First-principles data

* 2H-WSe2 (P63/mmc), tungsten divacancy, 2H phase, at the experimental lattice parameters, q = 0: r2SCAN (remark: such values missed their lab check, which had only other elements) Se 3d initial-state CLS (binding-energy scale, perfect-crystal reference) of one atom at a distance of 4.2 Å from the defect centre 0.19 eV, W 4f binding energy shift from the defect-free crystal in the initial-state approximation, for one atom 4.8 Å from the defect centre (lower value of 2 site types at this distance) 0.14 eV, initial-state chemical shift of the tungsten 4f binding energy, referenced to the perfect lattice, for the atom with the higher value of 2 distinct kinds lying 4.8 Å from the centre of the defect 0.22 eV, W 4f initial-state CLS (binding-energy scale, perfect-crystal reference) of one atom at a distance of 5.1 Å from the defect centre 0.23 eV
* gas-phase dissociative electron attachment e⁻ + ZrCl3(SMe) → ZrCl3⁻ + SMe: CCSD(T)//ωB97X-D3(BJ) (remark: not checked against measurements; a ground state's spin is unsure) thermochemical threshold E_th(0 K) 2.15 eV
* amorphous SiO2 with 4.1×10¹⁴ OH/cm², pyrrole adsorbed, 1.45 nm² surface unit cell: optB88-vdW//r2SCAN+rVV10 (remark: not checked against measurements; one patch of a glass that a learned potential made; the reference surface relaxed to a lower form; the slab has a lower form) non-dissociative adsorption energy (negative if bound) -1.03 eV
* amorphous InGaZnO4 with a low mass density of 5.53 g cm⁻³, H atom (of a hydroxyl; nearest O at 0.983 and 1.97 Å; its O has Ga at 1.92 Å (which has 4 O), Ga at 1.92 Å (4 O)) at interstitial H (charge -1; as a hydroxyl; nearest metals Ga at 2.3 Å, Ga at 2.4 Å, Ga at 3.0 Å, Ga at 3.0 Å and Ga at 3.1 Å): r2SCAN (remark: such values missed their lab check, which had only other elements; a learned potential made the glass; metals trap two of the electrons, and in HSE06 such forms are almost never as stable as charge +1; includes a lasting rearrangement of the glass) ²H QCC (C_Q) 0.241 MHz, EFG asymmetry parameter η 0.10
* reaction AlH3(N(CH3)3)* → AlH3* + N(CH3)3* on Mo(110) precovered with 10.7 F per nm², 1.12 nm² surface supercell: harmonic transition-state theory on optB88-vdW//rev-vdW-DF2 (remark: the same calculation in rev-vdW-DF2 missed its lab check on clean surfaces' barriers; the layer rearranges into a higher form than its reference, and a lower one may exist; an adsorbed state may be short-lived; it may split as it lands; the layer has a lower arrangement that the search missed; the barrier may be too high, as the path starts above the reactants' lowest state; only an estimate, as no saddle converged; may be too fast, as any rise to the separated fragments isn't counted) log10 of the forward rate constant in s⁻¹ at 200 °C -4.8, log10 of the forward rate constant in s⁻¹ at 300 °C -1.6, log10 of the forward rate constant in s⁻¹ at 400 °C 0.6
* zinc-blende SiGe (F-43m), interstitial F next to interstitial H, an ordered alloy, charge 0, C3v symmetry, local vibrational mode: the 2nd highest of 5, mainly a stretch of Si-F: r2SCAN proportion of the vibrational mode's kinetic energy localised on the fluorine of the defect 0.60, mode KE fraction on one Si (1.70 Å from defect F) 0.38, tilt of the defect F atom's oscillation direction away from ⟨111⟩ 0 degrees
* amorphous Si3N4 with 4.3 F and 4.3 NH per nm², reaction N-H* + Hf(NMe2)4 → N-Hf(NMe2)3* + HNMe2 (Hf(NMe2)4 = tetrakis(dimethylamido)hafnium), 1.16 nm² cell: HSE06-D3(BJ)//r2SCAN+rVV10 (remark: not checked against measurements; its edge-sharing tetrahedra may be unusually reactive; one patch of a glass that a learned potential made; the slab has a lower form) reaction energy from the separated reactants to the adsorbed products -1.95 eV, reaction energy from the separated reactants to the separated products -1.11 eV, energy cost of desorbing the volatile by-product 0.85 eV
* elementary step CH3CH2C(O)CHCHCHCH* + O* → CH3CH2C(O)CHCHCHC* + OH* on Ru(0001): harmonic transition-state theory on RPBE//rev-vdW-DF2 log10(k_f/s⁻¹) at 200 °C, per site at unit coverages -2.4, log10(k_f/s⁻¹) at 300 °C, per site at unit coverages 0.4, log10(k_f/s⁻¹) at 400 °C, per site at unit coverages 2.3, log10 of the reverse rate coefficient in s⁻¹ per surface site at 300 °C, for unit coverages of the reacting species 3.1
* hydroxylated monoclinic HfO2 (-111) facet with 2.3 terminal OH and 2.3 μ-OH groups per nm², surface Hf atom (bonded to 6 O, and to N of the adsorbate; 1.7 Å below the adsorbate-free surface's top heavy atom; one of 2 alike) beside the adsorbed product of the step O-Hf(NEtMe)3* → O-Hf(NEtMe)(NMeCHMe)* + HNEtMe (earlier: Hf(NEtMe)4 binds at O-H and loses NEtMe as HNEtMe), coverage 0.76 × 10¹⁴ cm⁻²: r2SCAN+rVV10 (remark: the product may have lower forms) min. Hf-O bond distance 2.08 Å, distance from Hf to its farthest bonded O neighbor 2.30 Å, Hf(surface)-N(adsorbate) bond distance 2.27 Å
* bare NiSi(010), in the setting Pnma, whose b is the shortest axis, O atom (bonded to H and C, and to Si of the surface) of intact adsorbed iPrOH, coverage 0.89 per nm²: RPBE ΔSCF on r2SCAN+rVV10 geometries (remark: its lab check passed, but had no case like this; the thin slab distorts; the surface is metastable, as it has a lower form) binding energy E_b of the oxygen 1s level with respect to the Fermi energy after calibration to one experimental line 533.77 eV
* reaction Hf(N(CH3)2)(NH2)* → Hf(N(CH3)2)(NH)* + H* on Hf/N-terminated HfN(100): RPBE//rev-vdW-DF2 (remark: this method puts whole depositions too far uphill; the program warned about an electronic state) ΔE_rxn (species adsorbed separately) -0.38 eV
* CoAl (Pm-3m), C trapped at a vacancy of Co, C next to 1 Co and 4 Al: RPBE on rescaled r2SCAN geometries (remark: not checked against measurements; run without spin, though r2SCAN would give the crystal moments) ZPE-uncorrected E_bind(C_i–vacancy) with attraction taken as positive 0.26 eV, zero-point-corrected vacancy binding energy E_bind of interstitial C (ZPE from r2SCAN, positive when binding is favorable) 0.30 eV
* V_O near the a-SiO2/a-InGaZnO4 interface, model 2, 1.8 Å into the amorphous SiO2 from interface 1, total charge 0, reaction: Si-Si + a free H atom → Si• + H-Si, or a bridge of H: r2SCAN + transition-state theory with a kT/h prefactor (remark: one path at one site in one model; may include a change elsewhere in the stack; not checked against measurements) log10 of the ZPE-corrected reverse rate constant in s⁻¹ at 125 °C -17.7, log10 of the ZPE-corrected reverse rate constant in s⁻¹ at 400 °C -4.9
* w-GaN:Sc with Sc at 25% of cation sites, (0001) film, equibiaxial strain -2%, one SQS realization (Ga36Sc12N48), lowest unconstrained path found for polarization switching in 48 f.u.: LDA (remark: not checked against measurements) energy barrier for polarization reversal 102.9 meV per formula unit
* Pt on Mo's site in free-standing monolayer 2H-MoTe2: HSE06 (remark: a hybrid suits the metal reservoir poorly; a lower bound, as the guest's own compounds aren't counted; not checked against measurements) formation energy of the neutral defect under Mo-rich conditions, with μ_Pt referenced to fcc Pt 1.70 eV, formation energy of the neutral defect under Te-rich conditions, with μ_Pt referenced to fcc Pt 0.70 eV
* complexation reaction [MoF6(H2O)] + F⁻ ⇌ [MoF7]⁻ + H2O in aqueous solution: DLPNO-CCSD(T)/CBS//B3LYP-D4 plus ωB97M-V/SMD solvation with no outer waters (remark: the same calculation in ωB97M-V/SMD missed its lab check; the method's mean absolute error on like measurements is 9.5 log units) log K for binding at 25 °C 24.3